Crystal & Space group & Functional & Remark & ΔE for Ga(s) release [eV/atom] \\
\hline
Rh5Ga2Si & Pbam & r2SCAN meta-GGA & - & 1.59 \\
RhIrGa2 & Fm-3m, #225 & r2SCAN meta-GGA & - & 0.89 \\
RuRh4Ga5 & R-3m & r2SCAN meta-GGA & the crystal is unstable & 0.96 \\